Q: What does HSE12s+SOC give for B20 AlPd?
A: The computed energy band gap is 0.00 eV.

Q: What does evGW@r2SCAN give for MgCd3SeTe2S [Pm]?
A: The computed energy band gap is 1.63 eV.

Task: estimate the LAK result for Co₂CaGe₂ [I4/mmm].
Answer: computed energy band gap 0.00 eV

Task: estimate the HSE result for LaFe2C2 [I4/mmm] (+3% biaxial strain in the (001) plane).
Answer: computed energy band gap 0.00 eV

Task: estimate the HSE result for IrV [I4₁/amd] (lattice parameters set to TaIr values).
Answer: computed energy band gap 0.00 eV

Q: What does r²SCAN give for SnCuF₆ [P1̄] ([010] axis strained uniaxially by -1.5%)?
A: The computed energy band gap is 1.02 eV.

Task: estimate the HSE06+D3(BJ) result for ThCaBr₆ [C2/m].
Answer: computed energy band gap 4.81 eV

Q: What does HSE12 give for Pb₃S₂Se [I4/mmm] (at 4 gigapascals)?
A: The computed energy band gap is 0.69 eV.

Q: What does HSE give for Zr2AsP [R3m]?
A: The computed energy band gap is 0.00 eV.

Task: estimate the SG4 result for Zn₂SrBaSi₂ [P3̄m1].
Answer: computed energy band gap 0.00 eV

Task: estimate the HSE result for VTe₂ [R3m] (lattice parameters set to TaTe₂ values).
Answer: computed energy band gap 0.00 eV

Task: estimate the HSE result for Sn₂Ge₃S₂Se₃ [R3m] ([0001] axis strained uniaxially by -1.5%).
Answer: computed energy band gap 0.33 eV

Task: estimate the r²SCAN result for NiCu₃La₆ [Amm2] ([010] axis strained uniaxially by -0.5%).
Answer: computed energy band gap 0.00 eV

Task: estimate the HSE result for VW₃Se₄Te₄ [Pmm2].
Answer: computed energy band gap 0.00 eV

Task: estimate the HISS result for SnIn₂ZnN₄ [I4̄].
Answer: computed energy band gap 1.49 eV

Task: estimate the PBEsol+SOC result for VZr₂Ti [F4̄3m] (lattice parameters set to TiNb₂V values).
Answer: computed energy band gap 0.00 eV